First-principles data

O_i near the a-SiO2/a-InGaZnO4 interface, host a-SiO2, depth from interface 1: 1.8 Å, bonded neighbors: 2 Si at q = +2, 2 Si at q = -2
functional: TASK
remark: one site in one model; a metastable level in HSE06; includes a wider rearrangement of the stack; the defect moves or rebonds away from this site; not converged with the cell's size; the same calculation in HSE06 missed its lab check
transition level above valence band of amorphous InGaZnO4 (+1/0): 0.02 eV

O vacancy with added N near the amorphous Al2O3/amorphous InGaZnO4 interface, z = 0.6 Å into amorphous Al2O3, with z = 0 at interface 1
functional: TASK
remark: one site in one model; a metastable level in HSE06; the passivant doesn't stay bonded at the defect; the defect moves or rebonds away from this site; includes a wider rearrangement of the stack; its depth differs with its charge; the same calculation in HSE06 missed its lab check
transition level above valence band of amorphous InGaZnO4 (+4/+3): 1.88 eV